Calculations on Zr-doped rutile TiO2 (1 Zr replacing Ti in 8 formula units) (film orientation (110), coherent with SnO2 substrate, space group Cm (No. 8), ideal rutile basis with a ≤ b, single domain, temperature 0 K, constant strain) with r2SCAN+rVV10 with PBEsol's Born charges and ε∞ (remark: this method missed its lab check; functionals give different space groups; for one orientation of the dopants; the cell is polar, so this may be a frozen ferroelectric's response; undoped rutile TiO2 comes out much too soft) yield a permittivity between fields of ±1 MV/cm (normal to the film) of 86.7, a polarization induced by 1 MV/cm (normal to the film) of 7.59 μC/cm² and an energy density stored at 1 MV/cm (normal to the film) of 3.49 J/cm³.
Calculations on substitutional Sn on the O site in freestanding SnO monolayer with r2SCAN+rVV10 (remark: a further charge may be stable) yield a most stable charge with Fermi level in mid gap of 0.00 e.
With HSE06, we obtain for P21/c monoclinic Hf0.5Zr0.5O2 with 6.25% Al and 6.25% Gd cation-site substitution and 3.12% compensating O-site vacancies (zero pressure, one Hf14Zr14Al2Gd2O62 SQS) (remark: not checked against measurements; a more distorted form of the stress-free monoclinic phase is lower) a shortest edge of the pseudocubic cell of 5.168 Å, a middle edge of the pseudocubic cell of 5.177 Å and a longest edge of the pseudocubic cell of 5.315 Å.
Calculations on C15 HfMo2 with RPBE + Boltzmann transport (remark: the same calculation in r2SCAN missed its lab check) yield a phonon-limited resistivity at 295 K of 12.7 μΩ cm, a phonon-limited resistivity at 373 K of 16.4 μΩ cm and a phonon-limited resistivity at 673 K of 30.7 μΩ cm.
With ωB97M-V//ωB97X-D3(BJ), we obtain for dissociative electron attachment to gas-phase PtI2 yielding I⁻ and PtI (remark: not checked against measurements; unsure, as CCSD(T) disagrees) a thermochemical threshold energy at 0 K of -0.77 eV.
Calculations on the band of the O-H stretch of hydrogen-bonded OH bonded to Si (the lower in wavenumber of 2 such; one mode per cell) at the reacting site after the step O-H* + O-Hf(C5H5)(NMe2)2* → (O)2Hf(C5H5)(NMe2)* + HNMe2 (earlier: HfCp(NMe2)3 binds at O-H and loses NMe2 as HNMe2) on amorphous SiO2 with 4.1 OH per nm² (1.5 nm² cell) with r2SCAN+rVV10 (remark: one small patch, and a learned potential made the glass; the product may have lower forms) yield a mean length of the stretching bonds of 0.992 Å, a Cartesian force constant between the bond's two atoms (along the bond) of 35.5 eV/Å² and a hydrogen-bond length from H to N of 1.81 Å.
Calculations on acetylacetone (enol) adsorbed on (3 NH2 + 1 NH3) per 4 top Al atoms on AlN(0001) (slab cell with a surface area of 1.00 nm²) with rev-vdW-DF2//r2SCAN+rVV10 (remark: not checked against measurements; the polar slab has an unscreened field) yield a molecular adsorption energy (negative if bound) of -0.52 eV.
With r2SCAN ΔSCF on HSE06 geometries, we obtain for an O atom (bonded to 1 Si at 1.69 Å and 2 Hf at 2.06 to 2.15 Å; 1.9 Å from the defect's centre; 0.2 Å into the monoclinic HfO2 from the interface) at an O vacancy (charge 0; 0.2 Å into the monoclinic HfO2 from the interface) in a stack of HfO2 (monoclinic, (001) orientation) on SiO2 (amorphous) (remark: atoms' shifts narrowly missed their lab check; one small model of the interface) a core-level O 1s binding-energy shift (relative to the same atom without the defect) of -0.14 eV.
With transition-state theory on r2SCAN+rVV10, we obtain for the reaction C3H7Cl2Si* → C3H7* + Cl2Si* at a full inhibitor layer of trichloro(propyl)silane (bound by Si(nPr)Cl3 → SiC3H7Cl2* + Cl*; 2.0 per nm²) on bare Cu(111) surface (slab cell with a surface area of 1.48 nm²) (remark: this method missed its lab check on layers' densities and losses; an unconfirmed saddle; with estimated vibrations) a Arrhenius activation energy of the forward reaction (250 °C) of 1.59 eV, a log10 of the prefactor of the forward reaction in s⁻¹ (250 °C) of 13.5, a log10 of the rate constant of the forward reaction in s⁻¹ (250 °C) of -1.9 and a log10 of the forward rate per site in s⁻¹, ignoring the reverse reaction (250 °C) of -1.9.
Calculations on an interstitial F solute at the (131) twin grain boundary in C54-type TiSi2 (solute loading 2.74 atoms nm⁻², a the shortest axis, c the longest) with r2SCAN yield a shortest F-Si distance of 1.83 Å, a shortest F-Ti distance of 2.11 Å, a Bader charge of the F solute of -0.94 e and an expansion normal to the boundary, relative to the clean one of 0.28 Å.
Calculations on the reaction Al-O + NH3 → Al-NH2 + H-O of one molecule with one Al-O bond in amorphous HfAl2O5 (at one 1.8 Å bond picked for a low transition state, with the attacked Al bonded to 4 O, and the leaving O to 3 Al at angles of 120° and 131° to the bond) with transition-state theory on r2SCAN+rVV10 (remark: not checked against measurements; a learned potential made the glass; other bonds change too; may be several orders of magnitude too high; the search is unsure in glasses with a metal; includes a lasting rearrangement of the glass; no tunnelling or back reaction) yield a log10 of the rate per bond in s⁻¹ (in equilibrium with the gas at 1 bar, 25 °C) of -5.1.
Calculations on the reaction Al(C2H5)2(acac)* → Al(C2H5)2* + acac* on Al/Co-terminated CoAl(110) (acac: acetylacetonate) with RPBE//rev-vdW-DF2 (remark: the program warned about an electronic state; DFT didn't follow the whole path; the reactant is unbound in this method, so this means little) yield an activation barrier from the adsorbed reactant of 0.96 eV.
Calculations on the reaction N-H* + Ru(tmm)(CO)3 → N-Ru(CO)3(tmm·H)* (Ru(tmm)(CO)3 = tricarbonyl(trimethylenemethane)ruthenium) at a full inhibitor layer of benzotriazole (bound by benzotriazole + NH2* → C6H4N3* + NH3; 3.4 per nm²) on a-Si3N4 with an areal density of 4.3 per nm² for NH2 and 4.3 per nm² for NH (slab cell with a surface area of 1.16 nm²) with ωB97M-V//r2SCAN+rVV10 (remark: not checked against measurements; its edge-sharing tetrahedra may be unusually reactive; one patch of a glass that a learned potential made; the slab has a lower form) yield a reaction energy (from the separated reactants to the adsorbed products) of 1.53 eV.
With PBE0-D3(BJ)//ωB97X-D3(BJ), we obtain for the gas-phase dissociative ionization e⁻ + Ti(tBu)Cl3 → Ti(tBu)Cl2 + Cl⁺ + 2 e⁻ (remark: not checked against measurements) a thermochemical threshold energy at 0 K of 17.22 eV.
With PBE0-D3(BJ)//ωB97X-D3(BJ), we obtain for the reactant complex of the gas-phase reaction C6H5NH2 + Si(O)(OSiH3)2 → Si(OH)(OSiH3)2(NHC6H5) (singlet; second reactant: a molecular model of a silanone, which is an Si=O; surface modeled: silica) (remark: not checked against measurements) an enthalpy at 298 K relative to the separated reactants of -135.3 kJ/mol.
With RPBE//r2SCAN+rVV10, we obtain for the reaction Ga(OiPr)2* + F* + iPrOH(g) → Ga(OiPr)3* + HF(g) at a top Ga atom (originally bonded to 3 F and 2 O) on F-terminated β-Ga2O3(010) (11.6 F/nm²) (A = 1.37 nm² per surface cell) (remark: not checked against measurements; a state may be metastable; the surface is metastable, as it has a lower form) a reaction energy of the ligand's uptake of 1.23 eV.